hydroxylated α-cristobalite SiO2(101) (single silanols, 4.9 OH/nm²), band of the Si-O stretch of OH bonded to Si (mixed with the motion of the slab's own bonds; the lower in wavenumber of 2 such; 2 modes per cell) at the reacting site after the step O-SiMe3* + SiCl4 → O-SiCl3* + SiMe3Cl (earlier: SiMe3(NMe2) binds at O-H and loses NMe2 as HNMe2), computational cell 1.6 nm² in area; PBEsol (remark: not checked against measurements; the product may have lower forms; rough, from few k-points); integrated IR absorption intensity per cell, summed over both in-plane polarisations: 35 km/mol